Calculated properties

| compound | case | functional | remark | axial ¹⁰⁷Ag hyperfine coupling b (A∥ = a + 2b) [MHz] |
|---|---|---|---|---|
| Si | Ag substitutional, charge +1, spin 1, about Cs symmetry, nucleus: Ag with 4 Si at 2.47 to 2.54 Å, part of the defect, 2.49 Å from the atom with the most spin | r2SCAN on HSE06 geometries | transition-metal guests' couplings missed their lab check; the ground state is unsure; the orbital term is left out, and may be large | 8.14 |